Computed values

compound; space group; method; min. optical phonon freq. at Γ (imag. as negative) [cm-1]
Hg3S2Te; I-4m2; Stillinger-Weber (force field); 51.97
AlTi3; Fm-3m; MACE-MPA-0 (machine-learned potential); 159.5